First-principles data

Compound & Symmetry & System & Method & Remark & Result \\
\hline
body-centered cubic Th & - & (100) slab & r²SCAN & - & surface formation energy 1.15 J/m2 \\
CeCuAs2 & P4/nmm & - & PBEsol & - & f → unoccupied band transition energy within Hubbard-I 1.9 eV \\
trigonal Be2 Cs1 Na1 P2 & P$\bar{3}$m1, no. 164 & - & BEEF-vdW & - & mass per unit volume 3.14 g/cc \\
orthorhombic Gd2 P1 Pt8 & Amm2, no. 38 & - & r²SCAN & the magnetic order is undecided & maximum local moment m$_{max}$ 7.02 μ_B; volume magnetization μ$_{0M}$ 0.83 T; magnitude of the spin polarization at the Fermi level 4 %; energy of the lowest non-ferromagnetic order relative to the ferromagnetic state 1 meV per magnetic atom \\
trigonal La1 O6 Sb1 Ti1 & P312, no. 149 & - & r²SCAN & - & formation enthalpy -2.84 eV atom⁻¹ \\
zinc in Al$_{24}$Ga$_{12}$N$_{36}$ & - & - & VASP (PBE+U) & - & defect level position above E$_{v}$ 0.8094 eV; log₁₀ of the hole capture coefficient C$_{p}$ -5.30 cm³/s; DLTS peak temperature T$_{m}$ 338 K; radiative electron trapping coefficient 0.912 10⁻¹³ cm³/s \\
chlorodimethylborane at 150 °C & - & - & B3LYP-D3(BJ) saddle energies with OrbMol vibrations in transition-state theory & - & log₁₀(selectivity for oxide) -4.53 \\
2H-CdI$_{2}$ & P$\bar{3}$m1, no. 164 & (01$\bar{1}$2) slab & r2SCAN+rVV10 & - & surface formation energy 0.20 J/m2 \\
InSbO4 & I41md & - & r2SCAN+rVV10 & - & formation enthalpy -1.75 eV atom⁻¹ \\
hexagonal As1 Pd1 Sm1 & P6$_{3}$mc, no. 186 & - & r²SCAN & - & mean atomic volume 20.8 A^3/atom \\
hexagonal B2 Mo1 P4 & P6$_{3}$/mmc, no. 194 & - & r²SCAN & - & formation enthalpy -0.46 eV atom⁻¹ \\
trigonal Pb1 S6 Sn2 & P$\bar{3}$1m, no. 162 & (10$\bar{1}$2) slab & r2SCAN+rVV10 & may be polar & surface formation energy 0.31 J/m2 \\